Simulation summary

HSE06 gives the Pd_Pt defect in Nb-Mn-Pt compound Nb2Mn3Pt (space group P63/mmc) (1/6 substitution) a substitution energy of 1.01 eV. r2SCAN+SOC predicts that the P_As defect (5-fold site) in La2Pd4GeAs3 (space group C222) (1/9 substitution) (remark: doubtful: it includes the strain energy of another functional's geometry) has a substitution energy of -0.18 eV. rMS-RPBEl predicts that the Al_Sn defect (site 2 of 2) in tin bismuth tantalum oxide (Sn2BiTaO6) (space group R3) (1/8 substitution) (remark: doubtful: it includes the strain energy of another functional's geometry) has a substitution energy of -1.00 eV. PET-OMat-S (machine-learned potential) gives the Sn_Sb defect (site 1 of 4) in Al7P2AsSb4 (space group R3m) (1/16 substitution) a substitution energy of 1.00 eV.